{"formula": "LuPb3", "sg": "Pm-3m", "xc": "r2SCAN meta-GGA", "net magnetic moment μ [μB per atom]": 0.00}
{"formula": "Pt4Hf3S14", "sg": "P-3", "xc": "r²SCAN+rVV10", "E_f [eV/atom]": -0.99}
{"formula": "ScV2MoC3H", "sg": "R3m", "case": "spin-orbit: if heavy", "xc": "linear response in r²SCAN", "EPC constant λ": 0.87}
{"formula": "MgGe2As2Se2", "sg": "R-3m", "case": "wavelength: 850, thickness: 1500, diameter: 30, bias: 3, gap: HSE06, bands: hse06", "xc": "AMSET (on HSE06's bands)", "electron mobility (μ_e) in the PD [cm² V⁻¹ s⁻¹]": 2441.2, "μ_p in the photodiode [cm² V⁻¹ s⁻¹]": 156.4}
{"formula": "KCuO2", "sg": "P4/mbm", "xc": "r²SCAN+U", "four-phonon contribution to the total scattering rate of heat-carrying phonons at room temperature (BTE, r2SCAN+U) [%]": 19.1}
{"formula": "CaGe3Te4", "sg": "R3m", "case": "(21-31) surface", "xc": "r²SCAN+rVV10", "γ_surf [J m⁻²]": 0.43}
{"formula": "Mo2O5", "sg": "Pmmn", "xc": "r²SCAN+U", "average volume per atom [Å^3/atom]": 13.8}
{"formula": "Co2B", "sg": "I4/mcm", "xc": "r2SCAN meta-GGA", "ρ [g/cc]": 8.29, "formation energy with respect to competing phases [meV per atom]": 11, "atomization energy per atom [eV/atom]": 5.40, "electronic density of states at the Fermi level N(E_F) [per eV per atom]": 0.41, "experimental value": "density = 8.048 g/cm³ (X-ray)"}
{"formula": "Be3CoS4", "sg": "P-43m", "case": "temperature: 300", "xc": "Boltzmann equation in r²SCAN", "remark": "without scattering by spins", "r2SCAN BTE lattice thermal conductivity at room temperature, averaged over x, y and z [W/mK]": 54.06, "κ_lat along the lowest-conductivity axis (T = 300 K, r²SCAN) [W/mK]": 54.1, "κ_L,max/κ_L,min at room temperature (r2SCAN, BTE)": 1.00}
{"formula": "monoclinic Sr2CaWO6(001) slab", "xc": "r2SCAN meta-GGA", "γ_surf [J m⁻²]": 1.11}
{"formula": "TlCuHfTe3", "sg": "P2_1/m", "xc": "HSE06 hybrid DFT", "calculated smallest direct band-gap energy E_g,dir [eV]": 0.83}
{"formula": "Ba3Ti3O8", "sg": "P-1", "xc": "r²SCAN+U", "maximum on-site magnetic moment [Bohr magnetons]": 0.64, "saturation magnetization [T]": 0.00, "ferromagnetic stabilization energy relative to the lowest competing magnetic order [meV per magnetic atom]": -68}
{"formula": "Sr2Hf3O8", "sg": "C2/m", "xc": "r²SCAN0", "average volume per atom [Å^3/atom]": 15.0}
{"formula": "Cs2LuGaO4", "sg": "I-4", "case": "(112) surface", "xc": "r2SCAN meta-GGA", "γ_surf [J m⁻²]": 0.75}
{"formula": "ScNiZnSn", "sg": "F-43m", "xc": "DFT (PBEsol)", "B_0 [GPa]": 111}
{"formula": "Ta2Ni3Si", "sg": "P63/mmc", "xc": "r2SCAN meta-GGA", "average interband ε_2 from 800 to 2500 nm": 41.9, "mean absorption cross section per unit volume of a small sphere in water at wavelengths from 700 to 1350 nm [μm² per μm³]": 3.8, "mean absorption cross section per unit volume of a small sphere in water at wavelengths from 400 to 700 nm [μm² per μm³]": 13.1}
{"formula": "PtAsP", "sg": "P213", "xc": "r2SCAN meta-GGA", "ρ [g/cc]": 9.90, "formation energy with respect to competing phases [meV per atom]": 17, "atomization energy per atom [eV/atom]": 4.65}
{"formula": "ordered Mg0.5Zn0.5Se", "sg": "Pmn2_1", "xc": "G0W0 from r²SCAN (with r²SCAN's spin-orbit coupling added)", "calculated lowest direct energy gap at the G0W0 level including spin–orbit interaction [eV]": 3.43, "lowest direct bandgap relative to the fundamental bandgap (one-shot GW with spin-orbit interaction) [eV]": 0.00}
{"formula": "cubic MgO2(100) slab", "xc": "r2SCAN meta-GGA", "γ_surf [J m⁻²]": 1.04}
{"formula": "CuFeSe2", "sg": "I-42d", "xc": "r2SCAN meta-GGA", "shear elastic modulus [GPa]": 21, "elastic modulus (E) [GPa]": 58}
{"formula": "Y2O2Te", "sg": "I4/mmm", "xc": "HSE06 hybrid DFT", "calculated smallest direct band-gap energy E_g,dir [eV]": 3.05, "ρ [g/cc]": 5.88}
{"formula": "Tb2MnO4(PO4)", "sg": "I-4m2", "case": "temperature: 300", "xc": "Boltzmann equation in r²SCAN+rVV10", "remark": "without scattering by spins", "average κ_lat (r2SCAN+vdW, 300 K) [W/mK]": 10.1, "lowest directional κ_L at room temperature (r2SCAN, phonon BTE) [W/mK]": 9.37, "κ_L,max/κ_L,min at room temperature (r2SCAN, BTE)": 1.25}
{"formula": "ordered Ga0.5Al0.5N", "sg": "Pna2_1", "xc": "HSE06 hybrid DFT", "calculated VBM–CBM gap [eV]": 4.44}
{"formula": "Mg(XeF2)2(AsF6)2", "sg": "Pbam", "xc": "DD-r²SCANH with spin-orbit coupling", "calculated VBM–CBM gap [eV]": 8.11}